DFT results

r²SCAN run on strontium zinc zirconium oxide Sr23ZnZr4O32 (space group Cm) finished: bulk modulus = 89 GPa
r²SCAN run on titanium vanadium carbide Ti2V3C4 (space group C2/m) finished: bulk modulus = 235 GPa
r²SCAN run on scandium niobium nitride ScNbN (space group P4/nmm) finished: bulk modulus = 183 GPa
PBEsol run on potassium thorium oxide K2Th2O5 (space group C2/m) finished: bulk modulus = 61 GPa
r²SCAN run on intermetallic Ni3PdAu2 (space group C2/m) finished: bulk modulus = 171 GPa
r²SCAN run on CsLa2Te2F3 (space group R-3m) finished: bulk modulus = 45 GPa
r2SCAN+rVV10 run on SbP4O12 (space group P-1) finished: bulk modulus = 37 GPa
r²SCAN run on Be2BPN4 (space group P21/c) finished: bulk modulus = 257 GPa